## CuSrAs (space group I4₁md, #109), neutral Cu antisite on the As site, 54-atom cell
hybrid DFT (HSE06) results
remark: doubtful
calculated largest gap near EF: 0.214 eV

## Mo₃W₂S₄Se₆ (space group Cm, #8)
rMS-RPBEl results
calculated largest gap near EF: 1.073 eV
calculated energy of the lowest unoccupied state relative to the highest occupied state: 1.073 eV